DFT results

amorphous Ga2O3, reaction Ga-O + H2 → Ga-H + H-O of one molecule with one Ga-O bond, at one 1.84 Å bond picked as typical, with the attacked Ga bonded to 5 O, and the leaving O to 3 Ga at angles of 99° and 129° to the bond, in the product; r2SCAN+rVV10 (remark: a learned potential made the glass; reducing the cations instead may be far more favourable; the attacked bond doesn't fully break); distance between the attacked Ga and the leaving O: 2.07 Å; distance of the molecule's attacking hydrogen atom from the attacked gallium atom: 1.70 Å; distance of the transferred hydrogen from the incoming molecule's attacking hydrogen: 3.12 Å; distance between the leaving O and the transferred H: 0.98 Å